Calculated properties

* alpha-Al2O3 [R-3c], magnesium-carbon pair (Mg_Al–C_Al), charge +2, spin 1, about C1 symmetry, nucleus: O with 4 Al at 1.88 to 2.05 Å, 4.47 Å from the atom with the most spin: DD-PBE0 on HSE06 geometries isotropic ¹⁷O hyperfine coupling a -15.1 MHz, axial ¹⁷O hyperfine coupling b (A∥ = a + 2b) -14.0 MHz, quadrupole coupling eQVzz/h of ¹⁷O -1.02 MHz, net spin on the atom (in its Voronoi cell) 0.159 electrons
* HfZrO4 [Pc], C on O's site next to Y on Zr's site, polar orthorhombic phase, Hf and Zr in alternate (001) planes, charge +2, spin 1/2, on the O site with 2 Hf and 2 Zr at a mean 2.19 Å, about C1 symmetry, nucleus: Hf with 7 O at 2.03 to 2.27 Å, 3.23 Å from the atom with the most spin: DD-PBE0 on HSE06 geometries (remark: the isotropic part lacks core polarization) isotropic ¹⁷⁷Hf hyperfine coupling a 30.3 MHz, axial ¹⁷⁷Hf hyperfine coupling b (A∥ = a + 2b) 1.93 MHz
* amorphous In-Ga-Zn-O (In:Ga:Zn = 10:1:1), O atom (bonded to 3 In; 2.89 Å from the defect) at interstitial H (charge -1; as H on metal; nearest metals In at 1.8 Å, In at 2.6 Å, In at 2.9 Å, In at 3.0 Å and In at 3.1 Å): HSE06 on r2SCAN geometries (remark: such values missed their lab check; a learned potential made the glass; the structure isn't a minimum in HSE06; usually not the lowest form at this charge; the sign means little, as η is near 1) quadrupole coupling C_Q of ¹⁷O -5.56 MHz
* surface reaction Ru(C6H6)* ⟶ Ru* + C6H6* over Al-terminated RuAl (100) bearing 9.3 Al per nm² of precoverage, 1.07 nm² of surface per periodic cell: harmonic transition-state theory on optB88-vdW//rev-vdW-DF2 (remark: the same calculation in rev-vdW-DF2 missed its lab check on clean surfaces' barriers; only an estimate, as no saddle converged) log10 of the forward rate constant in s⁻¹ (200 °C) 4.0, log10 of the forward rate constant in s⁻¹ (300 °C) 5.7, log10 of the forward rate constant in s⁻¹ (400 °C) 6.9, log10 of the backward rate constant in s⁻¹ (300 °C, per site at unit coverages) 9.5
* In2O3 (Ia-3) with P on 6.25% of the In sites (1.9×10²¹ cm⁻³), periodic array of neutral dopants, site beside 6 O, at the undoped r2SCAN lattice, site symmetry 2, no spin-orbit coupling: LAK on r2SCAN geometries (remark: not checked against measurements; the host is distorted throughout the cell) band velocity relative to the undoped band's (corrected for the array's band folding, at the Fermi surface) 0.96, spectral weight kept by the unfolded band (at the Fermi surface) 71 %, share of the band on P (at the Fermi surface) 0.9 %, share of the band on the replaced atom before doping (at the Fermi surface) 3.3 %
* intermediate in the aqueous cleavage of the Si-O bond of Si(OH)2-O in the ring Si(OH)2O(SiH2O)2 (a cluster model of strained SiO2) by H2F3⁻, 3 further explicit waters, etchant at 1 mol/L, associative path; at this point: adduct: ωB97M-V/SMD//B3LYP-D4 Si-O Wiberg bond order (bond to the leaving group) 0.63, intrinsic atomic orbital charge on the central Si 1.90 e, intrinsic atomic orbital charge on the leaving O -1.01 e, Si-F Wiberg bond order (new bond) 0.48
* ceria (CeO2) [Fm-3m], nickel replacing cerium (Ni_Ce): G₀W₀@r2SCAN + r2SCAN relaxation energies (remark: less sure for a partly filled d or f shell; r2SCAN misplaces the host's 4f levels; the host's gap may be too narrow; a doubtful quasiparticle; not converged with the cell's size; not checked against measurements) transition level above valence band (-1/-2) 2.16 eV
* a CuInP2S6-type monolayer of CuScP2Se6, uniform polarization reversal at fixed lattice: HSE06 on r2SCAN+rVV10 geometries (remark: not checked against measurements; not at this method's own saddle) switching barrier 40.52 meV per 10-atom cell